First-principles data

* reduced-density amorphous InGaZnO$_4$ (ρ = 4.75 g cm⁻³), H atom (of a hydroxyl; nearest O at 0.971 and 2.58 Å; its O has Zn at 2.08 Å (which has 4 O), Zn at 2.13 Å (4 O), In at 2.17 Å (5 O)) at interstitial H (charge -1; as a hydroxyl; nearest metals Zn at 2.5 Å, In at 2.6 Å, Zn at 2.6 Å, In at 3.0 Å and Zn at 3.0 Å): r2SCAN (remark: such values missed their lab check, which had only other elements; a learned potential made the glass; it may ionize in a larger cell; metals trap two of the electrons, and in HSE06 such forms are almost never as stable as charge +1) quadrupole coupling C_Q of ²H 0.285 MHz, field-gradient asymmetry η 0.04
* amorphous form of Ga$_2$O$_3$, H atom (neighbours Ga at 1.60 Å (which has 4 O), Ga at 2.14 Å (5 O), Ga at 2.19 Å (4 O); nearest O at 2.54 and 2.56 Å; H at 2.15 Å) at an O vacancy holding two H (charge 0; as two H on metals; the missing O was bonded to 3 Ga; nearest metals Ga at 1.7 Å, Ga at 1.9 Å, Ga at 2.1 Å, Ga at 2.9 Å and Ga at 3.2 Å): LAK on r2SCAN geometries (remark: such values missed their lab check, which had only other elements; a learned potential made the glass) quadrupole coupling C_Q of ²H 0.072 MHz, field-gradient asymmetry η 0.19
* amorphous oxide with a metal composition of In:Ga:Zn = 3:1:1, H atom (of a hydroxyl; nearest O at 0.979 and 1.87 Å; its O has In at 2.12 Å (which has 5 O), In at 2.31 Å (6 O)) at interstitial H (charge +1; as a hydroxyl; nearest metals In at 2.5 Å, Ga at 2.6 Å, In at 2.7 Å, In at 2.7 Å and In at 2.8 Å): LAK on r2SCAN geometries (remark: such values missed their lab check, which had only other elements; a learned potential made the glass) quadrupole coupling C_Q of ²H 0.248 MHz, field-gradient asymmetry η 0.04
* amorphous oxide with a metal composition of In:Ga:Zn = 1:3:2, H atom (of a hydroxyl; nearest O at 0.993 and 1.66 Å; its O has Ga at 1.91 Å (which has 4 O), Ga at 1.95 Å (4 O)) at interstitial H (charge +1; as a hydroxyl; nearest metals Ga at 2.4 Å, Ga at 2.5 Å, Ga at 2.5 Å, Ga at 2.7 Å and In at 3.2 Å): HSE06 on r2SCAN geometries (remark: such values missed their lab check, which had only other elements; a learned potential made the glass) quadrupole coupling C_Q of ²H 0.207 MHz, field-gradient asymmetry η 0.11
* amorphous ternary oxide containing indium and zinc in a mole ratio of 2 to 1, H atom (of a hydroxyl; nearest O at 0.974 and 2.18 Å; its O has In at 2.22 Å (which has 6 O), In at 2.24 Å (6 O), In at 2.65 Å (6 O)) at interstitial H (charge -1; as a hydroxyl; nearest metals Zn at 2.6 Å, In at 2.7 Å, In at 2.8 Å, Zn at 2.9 Å and In at 3.1 Å): LAK on r2SCAN geometries (remark: such values missed their lab check, which had only other elements; a learned potential made the glass; it may ionize in a larger cell; metals trap two of the electrons, and in HSE06 such forms are almost never as stable as charge +1) quadrupole coupling C_Q of ²H 0.270 MHz, field-gradient asymmetry η 0.03
* amorphous In-Ga oxide (In:Ga = 1:1), H atom (of a hydroxyl; nearest O at 0.980 and 2.14 Å; its O has In at 2.18 Å (which has 6 O), In at 2.22 Å (6 O), In at 2.38 Å (7 O)) at interstitial H (charge +1; as a hydroxyl; nearest metals In at 2.6 Å, In at 2.7 Å, In at 2.7 Å, In at 3.0 Å and Ga at 3.0 Å): HSE06 on r2SCAN geometries (remark: such values missed their lab check, which had only other elements; a learned potential made the glass; includes a lasting rearrangement of the glass) quadrupole coupling C_Q of ²H 0.255 MHz, field-gradient asymmetry η 0.01
* amorphous oxide with a metal composition of In:Ga:Zn = 1:4:1, H atom (neighbours Ga at 1.53 Å (which has 4 O); nearest O at 2.50 and 2.63 Å) at an O vacancy holding one H (charge -1; as H on metal; the missing O was bonded to 1 In and 2 Ga; nearest metals Ga at 1.7 Å, In at 1.8 Å, Ga at 2.3 Å, Ga at 3.2 Å and Ga at 3.3 Å): r2SCAN (remark: such values missed their lab check, which had only other elements; a learned potential made the glass; metals trap two of the electrons, and in HSE06 such forms are almost never as stable as charge +1) quadrupole coupling C_Q of ²H 0.086 MHz, field-gradient asymmetry η 0.03
* amorphous oxide with a metal composition of In:Ga:Zn = 4:1:1, H atom (neighbours In at 1.75 Å (which has 3 O); nearest O at 2.56 and 2.70 Å) at an O vacancy holding one H (charge -1; as H on metal; the missing O was bonded to 3 In and 1 Ga; nearest metals In at 2.2 Å, In at 2.2 Å, Ga at 2.6 Å, In at 2.9 Å and In at 3.0 Å): r2SCAN (remark: such values missed their lab check, which had only other elements; a learned potential made the glass; metals trap two of the electrons, and in HSE06 such forms are almost never as stable as charge +1; includes a lasting rearrangement of the glass) quadrupole coupling C_Q of ²H 0.060 MHz, field-gradient asymmetry η 0.16
* amorphous In-Ga-Zn oxide (In:Ga:Zn = 2:1:1), H atom (of a hydroxyl; nearest O at 0.967 and 2.56 Å; its O has In at 2.17 Å (which has 6 O), In at 2.25 Å (6 O), In at 2.29 Å (6 O)) at interstitial H (charge +1; as a hydroxyl; nearest metals In at 2.7 Å, In at 2.7 Å, In at 2.8 Å, In at 3.2 Å and Ga at 3.4 Å): r2SCAN (remark: such values missed their lab check, which had only other elements; a learned potential made the glass) quadrupole coupling C_Q of ²H 0.299 MHz, field-gradient asymmetry η 0.02
* amorphous form of In$_2$O$_3$, H atom (neighbours In at 1.83 Å (which has 4 O), In at 2.23 Å (5 O); nearest O at 2.67 and 2.70 Å) at interstitial H (charge -1; as H on metal; nearest metals In at 1.8 Å, In at 2.2 Å, In at 2.8 Å, In at 3.4 Å and In at 3.5 Å): r2SCAN (remark: such values missed their lab check, which had only other elements; a learned potential made the glass; usually not the lowest form at this charge) quadrupole coupling C_Q of ²H 0.037 MHz, field-gradient asymmetry η 0.40
* amorphous ternary oxide containing indium and zinc in a mole ratio of 1 to 5, H atom (neighbours In at 1.82 Å (which has 4 O), In at 2.29 Å (4 O); nearest O at 2.79 and 2.90 Å) at an O vacancy holding one H (charge +1; as H on metal; the missing O was bonded to 3 In; nearest metals In at 2.1 Å, In at 2.2 Å, In at 2.9 Å, In at 3.5 Å and Zn at 3.6 Å): LAK on r2SCAN geometries (remark: such values missed their lab check, which had only other elements; a learned potential made the glass) quadrupole coupling C_Q of ²H 0.053 MHz, field-gradient asymmetry η 0.17
* amorphous oxide with a metal composition of In:Ga:Zn = 4:2:3, H atom (of a hydroxyl; nearest O at 0.978 and 2.14 Å; its O has Zn at 2.02 Å (which has 3 O), Zn at 2.06 Å (5 O), In at 2.29 Å (5 O)) at interstitial H (charge -1; as a hydroxyl; nearest metals Zn at 2.3 Å, Zn at 2.3 Å, Zn at 2.5 Å, In at 2.7 Å and In at 3.1 Å): HSE06 on r2SCAN geometries (remark: such values missed their lab check, which had only other elements; a learned potential made the glass; it may ionize in a larger cell; metals trap two of the electrons, and in HSE06 such forms are almost never as stable as charge +1) quadrupole coupling C_Q of ²H 0.260 MHz, field-gradient asymmetry η 0.01
* amorphous In-Zn oxide (In:Zn = 5:1), H atom (of a hydroxyl; nearest O at 1.008 and 1.67 Å; its O has In at 2.19 Å (which has 5 O), In at 2.24 Å (6 O), In at 2.32 Å (3 O)) at interstitial H (charge -1; as a hydroxyl; nearest metals In at 2.4 Å, In at 2.6 Å, In at 2.6 Å, In at 2.9 Å and In at 3.0 Å): HSE06 on r2SCAN geometries (remark: such values missed their lab check, which had only other elements; a learned potential made the glass; it may ionize in a larger cell; metals trap two of the electrons, and in HSE06 such forms are almost never as stable as charge +1; includes a lasting rearrangement of the glass) quadrupole coupling C_Q of ²H 0.178 MHz, field-gradient asymmetry η 0.12
* amorphous oxide with a metal composition of In:Ga:Zn = 1:1:4, H atom (of a hydroxyl; nearest O at 1.004 and 1.61 Å; its O has In at 2.27 Å (which has 6 O), In at 2.32 Å (6 O), In at 2.44 Å (5 O)) at interstitial H (charge -1; as a hydroxyl; nearest metals Ga at 2.5 Å, In at 2.5 Å, In at 2.6 Å, In at 2.7 Å and Zn at 2.8 Å): r2SCAN (remark: such values missed their lab check, which had only other elements; a learned potential made the glass; it may ionize in a larger cell; metals trap two of the electrons, and in HSE06 such forms are almost never as stable as charge +1; includes a lasting rearrangement of the glass) quadrupole coupling C_Q of ²H 0.179 MHz, field-gradient asymmetry η 0.09
* amorphous In-Ga-Zn oxide (In:Ga:Zn = 3:2:1), H atom (of a hydroxyl; nearest O at 0.984 and 1.89 Å; its O has Ga at 2.05 Å (which has 6 O), In at 2.26 Å (5 O), In at 2.54 Å (5 O)) at interstitial H (charge +1; as a hydroxyl; nearest metals Ga at 2.4 Å, In at 2.6 Å, Zn at 2.6 Å, Ga at 2.8 Å and In at 3.1 Å): HSE06 on r2SCAN geometries (remark: such values missed their lab check, which had only other elements; a learned potential made the glass) quadrupole coupling C_Q of ²H 0.243 MHz, field-gradient asymmetry η 0.01
* amorphous ternary oxide containing gallium and zinc in a mole ratio of 1 to 1, H atom (of a hydroxyl; nearest O at 0.975 and 1.88 Å; its O has Zn at 1.95 Å (which has 3 O), Zn at 1.98 Å (4 O), Zn at 2.26 Å (5 O)) at an O vacancy holding two H (charge +2; as one H on metal and a hydroxyl; the missing O was bonded to 2 Ga and 1 Zn; nearest metals Ga at 1.7 Å, Ga at 2.1 Å, Zn at 2.2 Å, Zn at 3.3 Å and Zn at 3.5 Å): LAK on r2SCAN geometries (remark: such values missed their lab check, which had only other elements; a learned potential made the glass) quadrupole coupling C_Q of ²H 0.259 MHz, field-gradient asymmetry η 0.03